DFT results

Σ7 (111) twist grain boundary in diamond-cubic Si by HSE06 (remark: not checked against measurements; the cut leaves faces that lie above the crystal's plain ones; may depend on the cell's size) → W_sep (work of separation) 2.81 J/m2
fcc Rh(111) junction with an Cl areal density of 12.4 × 10¹⁸ m⁻² between the two Rh leads, written from bottom to top, close-packed rows parallel, upper lead a twin of the lower by PBEsol (remark: the same calculation in r2SCAN missed its lab check; an idealized interface; a small or negative work is unsure) → minimum work of separation 0.03 J/m2
Σ21 (541)[-111] symmetric tilt grain boundary in bcc W by PBEsol (remark: not checked against measurements) → W_sep (work of separation) 5.11 J/m2
the (21-34) twin boundary in hcp Zr by RPBE (remark: not checked against measurements; may depend on the cell's size; the boundary is a wide layer) → W_sep (work of separation) 2.64 J/m2
asymmetric Σ3 [11̄0] tilt boundary in NaCl-type TiN with (775̄) of one grain facing (1̄ 1̄ 11) of the other by r²SCAN (remark: not checked against measurements) → W_sep (work of separation) 2.57 J/m2
the Σ11 (554)/(-1-18)[1-10] asymmetric tilt grain boundary in fcc Cu by r²SCAN (remark: not checked against measurements; may depend on the cell's size) → W_sep (work of separation) 2.83 J/m2
Σ11 (332)[1-10] symmetric tilt grain boundary in rock-salt ZrN by RPBE (remark: not checked against measurements; a lower structure may exist; the cut leaves faces that lie above the crystal's plain ones) → W_sep (work of separation) 3.02 J/m2
the Σ3 (55-1)/(117)[1-10] asymmetric tilt grain boundary in rock-salt HfN by r²SCAN (remark: not checked against measurements; the cut leaves faces that lie above the crystal's plain ones) → W_sep (work of separation) 3.71 J/m2